Simulation summary

crystal  symmetry  system  functional  density of electronic states g(E) within roughly 0.2 eV on either side of the Fermi level [states/eV per atom]
cubic Os2Sc  Fd-3m  -  WC  0.970
rhombohedral PtSnNbTe6  R3  ε_biax = +2% in the (0001) plane  DFT-LDA  0.463